Computed values

According to r2SCAN on HSE06 geometries, Y replacing Sn in cassiterite (SnO2) (charge +1, spin 1, about C2v symmetry, nucleus: Sn with 6 O at 1.99 to 2.16 Å, 2.16 Å from the atom with the most spin, mean of 2 alike) (remark: the isotropic part lacks core polarization) has an a_iso(¹¹⁹Sn) of 63.7 MHz and an anisotropic part (A∥ − a)/2 of the ¹¹⁹Sn hyperfine interaction of 2.68 MHz.